Computed values

According to r2SCAN meta-GGA, the Mg_Ni substitution at the CSL Σ9 (221)[1-10] symmetric tilt boundary in NiAl (CsCl structure) (segregation site: most open Ni, boundary area per solute atom = 0.74 nm²) (remark: not checked against measurements) has a segregation energy from a substitutional site in bulk NiAl (negative if bound) of -0.34 eV.